Calculated properties

Ca5NbN4F2 (space group Amm2), neutral Ca interstitial, 36-atom cell; r²SCAN; density of states within about 0.4 eV of the Fermi level: 0.116 states/eV per atom
Cs₂BiF₆ (space group P3̄m1, No. 164), v_F×, cell size N_atoms = 27; HSE06 (remark: doubtful: the average over energy may be far from the value at the Fermi level itself, and can even change the other way); density of states within about 0.4 eV of the Fermi level: 0.018 states/eV per atom
Nb4MoS10 (space group R3m), neutral Nb vacancy (site 3 of 4), 45-atom cell; rev-vdW-DF2; density of states within about 0.4 eV of the Fermi level: 0.497 states/eV per atom
MgPtAl₅ (space group P4/mmm, No. 123), Pb_Al (11-fold site), 1 out of 20; GGA-PBEsol; density of states within about 0.4 eV of the Fermi level: 0.344 states/eV per atom
Au₂Cu₁₃ (space group P1̄, No. 2); HSE06; density of states within about 0.4 eV of the Fermi level: 0.211 states/eV per atom
ordered SnS₁.₅Se₀.₂₅Te₀.₂₅ (space group P3m1, No. 156); r²SCAN+rVV10; density of states within about 0.4 eV of the Fermi level: 0.147 states/eV per atom
VCo₇ (space group Fm3̄m, No. 225), Ta_V, 1 out of 4; GGA-PBEsol (remark: doubtful); density of states within about 0.4 eV of the Fermi level: 1.216 states/eV per atom; spin polarisation near the Fermi level: -35.37 %; net spin moment of the cell: 32.41 μB; largest spin moment on one atom: 1.644 μB
EuAl₃B₄O₁₂ (space group R32, No. 155), N_O (site 2 of 3), 1 out of 24; GGA-PBEsol; density of states within about 0.4 eV of the Fermi level: 0.486 states/eV per atom; spin polarisation near the Fermi level: 78.47 %; net spin moment of the cell: 11 μB; largest spin moment on one atom: 6.091 μB
SrLaVO₄ (space group Cmcm, No. 63); WC; density of states within about 0.4 eV of the Fermi level: 0.297 states/eV per atom; spin polarisation near the Fermi level: 76.80 %; largest spin moment on one atom: 1.648 μB
AgAl₆ (space group I4/mmm, No. 139), v_Al× (site 3 of 3), cell size N_atoms = 35; HSEsol; density of states within about 0.4 eV of the Fermi level: 0.293 states/eV per atom
Zr4GaAl (space group P4/mcc), neutral Al vacancy, 24-atom cell; r²SCAN+SOC; density of states within about 0.4 eV of the Fermi level: 0.992 states/eV per atom
Ir3Si (space group I4/mcm), Ge substituting for Si, 25% Ge; r²SCAN; density of states within about 0.4 eV of the Fermi level: 0.546 states/eV per atom
Nb₈RuAl₃C₄ (space group Imm2, No. 44); HISS; density of states within about 0.4 eV of the Fermi level: 0.271 states/eV per atom
full-Heusler MnCo₂Sn, Ga_Co, 25% Ga-doped; GGA-PBEsol; density of states within about 0.4 eV of the Fermi level: 0.556 states/eV per atom; spin polarisation near the Fermi level: -19.16 %; net spin moment of the cell: 9.903 μB; largest spin moment on one atom: 3.303 μB
Pt₃Pd₃Ge₂Si (space group P3, No. 143), Si_Ge× (3-fold site), cell size N_atoms = 27; OFR2; density of states within about 0.4 eV of the Fermi level: 0.204 states/eV per atom
LaIr₂CoAl₄ (space group R3̄m, No. 166), v_Al× (4-fold site), cell size N_atoms = 32; vdW-DF; density of states within about 0.4 eV of the Fermi level: 0.527 states/eV per atom
CuInHfO₄ (space group Pmc2₁, No. 26), La_Hf, 1 out of 4; AM05; density of states within about 0.4 eV of the Fermi level: 0.190 states/eV per atom
Mg3YPd4 (space group P4/mmm), neutral Y vacancy, 32-atom cell; mBEEF; density of states within about 0.4 eV of the Fermi level: 0.366 states/eV per atom
Ca5Sn3H (space group Fmmm), neutral Ca vacancy (4-fold site), 36-atom cell; HSE06; density of states within about 0.4 eV of the Fermi level: 0.406 states/eV per atom
α-Cr₅Al₈, Ge_Al (next to 9 Al and 3 Cr), 1 out of 16; LDA; density of states within about 0.4 eV of the Fermi level: 0.971 states/eV per atom; spin polarisation near the Fermi level: -3.25 %; net spin moment of the cell: 6.225 μB; largest spin moment on one atom: 1.213 μB
ordered V₂In₀.₅Al₀.₅C (space group P6̄m2, No. 187), Al_V× (site 2 of 2), cell size N_atoms = 32; HSE06; density of states within about 0.4 eV of the Fermi level: 0.412 states/eV per atom
Ba₂Mg₂Ga (space group C2/c, No. 15); r²SCAN+SOC; density of states within about 0.4 eV of the Fermi level: 0.626 states/eV per atom
Mg₆Pd₅Sn (space group Immm, No. 71); GGA-PBEsol; density of states within about 0.4 eV of the Fermi level: 0.335 states/eV per atom; shear modulus (Hill average): 34.43 GPa; Young's modulus (Hill average): 91.94 GPa; Poisson's ratio (Hill average): 0.335; longitudinal speed of sound in a polycrystal: 4.561 km/s; transverse speed of sound in a polycrystal: 2.271 km/s
Y₂IrPdC (space group P4/mmm, No. 123), Lu_Y, 1 out of 12; r²SCAN; density of states within about 0.4 eV of the Fermi level: 0.386 states/eV per atom
TiRu₂NiAl₂ (space group P4mm, No. 99); vdW-DF-cx; density of states within about 0.4 eV of the Fermi level: 0.428 states/eV per atom
Nb₂Mn₃Ge (space group P6₃/mmc, No. 194); HSE06; density of states within about 0.4 eV of the Fermi level: 0.559 states/eV per atom; spin polarisation near the Fermi level: -8.10 %; largest spin moment on one atom: 2.953 μB
Mg₅Pt₃ (space group P1̄, No. 2), v_Pt× (8-fold site), cell size N_atoms = 32; HISS; density of states within about 0.4 eV of the Fermi level: 0.283 states/eV per atom
Ni7Sn (space group Fm-3m), neutral Ni-on-Sn antisite, 32-atom cell; OFR2; density of states within about 0.4 eV of the Fermi level: 1.292 states/eV per atom; spin polarisation near the Fermi level: -56.04 %; net spin moment of the cell: 14.5 μB; largest spin moment on one atom: 0.693 μB
CaYSc₂Se₄ (space group P2/m, No. 10); vdW-DF3-opt1; density of states within about 0.4 eV of the Fermi level: 0.525 states/eV per atom
LaCu₂Zn₂ (space group I4/mmm, No. 139), Pt_Cu, 1 out of 10; GGA-PBEsol; density of states within about 0.4 eV of the Fermi level: 0.609 states/eV per atom
NbIr₂Rh (space group P4/mmm, No. 123), Cᵢ×, cell size N_atoms = 32; vdW-DF-cx; density of states within about 0.4 eV of the Fermi level: 0.478 states/eV per atom
NiAu₄Ag (space group P4/mmm, No. 123); GGA-PBEsol; density of states within about 0.4 eV of the Fermi level: 0.686 states/eV per atom